First-principles data

compound	case	theory	remark	solute–vacancy binding energy for an adjacent Ta vacancy (positive = attraction) [eV]	vacancy exchange barrier with a neighboring Ta vacancy [eV]	relative activation energy for vacancy hopping vs Ta (barrier difference less binding) [eV]
substitutional Ga on the Ta site in amorphous Ru37Ta37N26	mean over sites	r²SCAN	not checked against measurements; a learned potential made the glass; only 2 sites gave a value; sites were chosen for an easy hop of the host's atom	-0.22	0.29	-0.99